Q: What does transition-state theory on RPBE with r²SCAN+rVV10's prefactor give for a single Al adatom at a B step (with a triangular microfacet), with Ag in every second site of its edge, of Al(111) (remark: the same calculation in r2SCAN+rVV10 missed its lab check on barriers; the adatom is metastable, as it's lower once it enters or rearranges the surface; the added element's arrangement is assumed; only a scale, as the barrier is under 3 kT)?
A: The hop frequency per pathway on the terrace at 250 °C is 1.4e+11 s⁻¹ and the hop frequency per pathway on the terrace at 400 °C is 2.6e+11 s⁻¹.